bare Si(100) p(2×2) surface with tilted dimers, N atom (in C9H24HfN3; bonded to 2 C and Hf; one of 2 alike) of the adsorbed product of the step Hf(NEtMe)4 → Hf(NEtMe)3* + NEtMe*, surface coverage 0.85 nm⁻² by PBEsol ΔSCF on r²SCAN+rVV10 geometries (remark: its lab check passed, but had no case like this; the product may have lower forms) → BE(N 1s) relative to E_vac of the surface prior to adsorption (single-line experimental calibration) 403.53 eV
α-quartz O2Si (P3_221), Si self-interstitial, charge +2, atom: O with 3 Si at 1.74 to 1.78 Å, 1.8 Å from the defect by PBEsol ΔSCF on r²SCAN geometries (remark: such values missed their lab check) → O 1s core-level binding energy shift from the defect-free crystal 3.48 eV
reaction MoCp(CO)2(NO)* → Mo(CO)2(NO)* + (Cp)* on Mo(111) by RPBE//rev-vdW-DF2 (remark: this method puts whole depositions too far uphill) → ΔE_r (each adsorbed species calculated separately) -0.38 eV
amorphous In-Ga-O with In:Ga = 3:1, In atom (bonded to 5 O at 2.07 to 2.34 Å), non-defective cell, melt-quench realization 3 by HSE06 on r²SCAN geometries (remark: such values missed their lab check, which had only other elements; a learned potential made the glass) → C_Q (e²qQ/h) of ¹¹⁵In -274 MHz
Si dangling bond back-bonded to one Ge, one O and one Si near the interface of HfO2/SiO2 on Si0.75Ge0.25(001) pseudomorphically strained to Si, 0.6 Å into the Si0.75Ge0.25 from interface 1, the upper (001) face of Si0.75Ge0.25 against SiO2, total charge 0, reaction: Si• + H2S → Si-SH + H by HSE (remark: one path at one site in one model; the released atom ends up bonded, not free; an end point may not be fully relaxed; the path dips below its end; not checked against measurements) → reaction energy, ΔE 0.02 eV
hexagonal Ru (P6_3/mmc), interstitial ruthenium at the basal-plane ⟨a⟩-type edge dislocation, b = 1/3⟨11-20⟩, ξ ∥ ⟨1-100⟩, gliding on (0001), periodic images of the defect 9.3 Å apart along the line by GGA-PBEsol (remark: the same calculation in r2SCAN missed its lab check in other metals; may not be converged with the cell's size) → binding energy to the dislocation (positive = attractive) 8.13 eV
CH3N(CH)CH2CN(CH)CH3/CoAl(110) with mixed Al/Co termination by rev-vdW-DF2 (remark: this method missed its lab check) → formation energy relative to CH4(g), NH3(g) and H2(g) 6.50 eV
gaseous GeHF2Cl, name: chlorodifluorogermane by B2GP-PLYP-D3(BJ)//ωB97X-D3(BJ) → IE_v 12.67 eV